{"compound": "monoclinic CdMgTe6Zn4", "space_group": "Cm, monoclinic", "method": "WC", "remark": "doubtful: it includes the strain energy of another functional's geometry", "mixing energy relative to CdZn5Te6 and CdMg5Te6 in the Cm structure [meV atom⁻¹]": 13.75}